{"compound": "triclinic LiV₂F₁₀·2H₂O", "space_group": "P1", "method": "r2SCAN+U+rVV10", "intralayer hole effective mass [mₑ]": 6.4, "hole density-of-states effective mass [mₑ]": 6.5, "effective density of states for holes at room temperature [cm⁻³]": 4.1e+20, "splitting between the top valence band and the next same-spin band [eV]": 2.14, "energy offset to the valence-band maximum of the other spin channel [eV]": 2.23}
{"compound": "tetragonal SrLa₂Sn₂", "space_group": "P4/mbm", "method": "DFT-r2SCAN", "DOS(EF) (with SOC) [per eV per atom]": 0.45}
{"compound": "monoclinic NH₄Eu(SO₄)₂", "space_group": "P2₁/c", "method": "r2SCAN+rVV10", "energy separation between the spin-up and spin-down valence band maxima [eV]": 0.08, "fully spin-polarised energy range at the bottom of the conduction band [eV]": 3.93}
{"compound": "tetragonal TiPt₂Zn", "space_group": "I4/mmm", "method": "DFT-r2SCAN", "Drude plasma energy ħΩ_p [eV]": 2.36, "rms band velocity at the Fermi level [×10⁵ m/s]": 4.89, "resistivity–mean free path product (ρλ) [×10⁻¹⁶ Ω m²]": 45.2, "lowest Drude plasma frequency [eV]": 2.04, "largest intraband plasma frequency [eV]": 2.91, "ρλ product along the best axis [×10⁻¹⁶ Ω m²]": 31.2}